Formula	Space group	Method	Index of refraction	Birefringence Δn
SnPO3F	Cc	r2SCAN, of the electrons alone, at long wavelengths	1.650	0.052
SI2	P42nm	r2SCAN, of the electrons alone, at long wavelengths	2.851	0.288
InTiTaO6	Pna21	r2SCAN, of the electrons alone, at long wavelengths	2.236	0.098
AsPO4	Cm	r2SCAN, of the electrons alone, at long wavelengths	1.824	0.288